Formula & Case & Functional & Remark & Log10 of the forward rate constant in s⁻¹ (200 °C) & Log10 of the forward rate constant in s⁻¹ (300 °C) & Log10 of the forward rate constant in s⁻¹ (400 °C) & Log10 of the backward rate constant in s⁻¹ (300 °C, per site at unit coverages) \\
\hline
the reaction Ru(Me-amd)2* → Ru(Me-amd)* + Me-amd* on Ru(0001) & Me-amd: N,N'-dimethylacetamidinate & harmonic transition-state theory on rev-vdW-DF2 & this method missed its lab check on barriers & 7.9 & 9.5 & 10.7 & 8.6 \\
CH$_{3}$CHCH* dissociation to CH$_{3}$CCH* + H* at the (111) surface of iridium & - & harmonic transition-state theory on r²SCAN+rVV10//rev-vdW-DF2 & the same calculation in rev-vdW-DF2 missed its lab check on barriers & 11.9 & 12.1 & 12.2 & 5.7 \\